Simulation summary

TiSn₂S₆ (space group P3̄1m, no. 162); rev-vdW-DF2 (remark: doubtful: the cell and its end members may not have kept one structure); energy of mixing ΔE_mix (reference states: SnS₂ and TiS₂, both in space group P3̄m1) 82.91 meV per atom